Computed values

DD-PBE0 + transition-state theory with r2SCAN prefactors gives interstitial hydrogen in amorphous InGaZnO4 (168-atom sample no. 5) (remark: a learned potential made the glass; the activation energy is too high, to judge by measurements) a log10 of the effective defect diffusivity in cm²/s at 100 °C, Fermi level at the conduction band minimum, including trapping at charge -1 of -22.0, a log10 of the effective defect diffusivity in cm²/s at 200 °C, Fermi level at the conduction band minimum, including trapping at charge -1 of -17.8, a log10 of the effective defect diffusivity in cm²/s at 300 °C, Fermi level at the conduction band minimum, including trapping at charge -1 of -15.0 and a log10 of the effective defect diffusivity in cm²/s at 400 °C, Fermi level at the conduction band minimum, including trapping at charge -1 of -13.1.